{"compound": "solid C15H30N3S6Sb (SMILES CCN(CC)C(=S)[S][Sb]([S]C(=S)N(CC)CC)[S]C(=S)N(CC)CC)", "system": "molecular crystal, space group P21/c, 4 formula units per primitive cell, an ordered model of a disordered crystal", "method": "rev-vdW-DF2", "remark": "this method missed its lab check on differences between like compounds; probably too high, as the crystal has no thermal expansion or disorder; a very soft mode may overstate the entropy and pressure", "entropy change from crystal to vapour at 298 K and a pressure of 1 bar [J/(mol K)]": 291}
{"compound": "sublimation 1/2 Li2(hmds)2(C4H10O)2(s) → LiC10H28NOSi2(g) (C4H10O has SMILES CCOCC)", "system": "molecular solid, P-4n2, 2 f.u. per primitive cell", "method": "rev-vdW-DF2", "remark": "this method missed its lab check on differences between like compounds; probably too high, as the crystal has no thermal expansion or disorder; a very soft mode may overstate the entropy and pressure", "entropy change from crystal to vapour at 298 K and a pressure of 1 bar [J/(mol K)]": 277}